Simulation summary

[PW91] Zr2Fe3Ge (space group P63/mmc): net spin moment = 0.67 μ_B/atom
[r2SCAN] LiCoTi₂F₁₁ (space group C2/m): net spin moment = 0.20 μ_B/atom
[rVV10] NiPS₄ (space group C2/m): net spin moment = 0.15 μ_B/atom
[PBE] ScMnCo (space group Amm2) (remark: doubtful): net spin moment = 0.26 μ_B/atom
[HSEsol] La₂ScFeO₆ (space group Pm): net spin moment = 0.50 μ_B/atom
[PBE] Mn3Ru3In2C2 (space group Pmmm) (remark: not the ground state): net spin moment = 0.77 μ_B/atom
[LDA] VHI (space group P6₃/mmc), at 8 GPa: net spin moment = 1.00 μ_B/atom
[TPSS] Sr2HfRuO6 (space group C2/m): net spin moment = 0.20 μ_B/atom